DFT (r2SCAN) run on a-InGaZnO₄, interstitial H (charge 0; as H on metal; nearest metals Zn at 1.9 Å, In at 2.7 Å, Ga at 2.9 Å, Ga at 3.2 Å and In at 3.2 Å) (remark: not checked against measurements; a learned potential made the glass; the structure isn't a minimum in HSE06; this form is never the stable one in HSE06) finished: standard deviation σ of the entire In, Ga and H hyperfine pattern in ESR = 21.4 mT, overall ESR hyperfine broadening from In, Ga and H nuclei (standard deviation σ, single dominant nucleus excluded) = 8.3 mT, spin participation ratio (as a fraction of a cell of about 170 atoms) = 0.025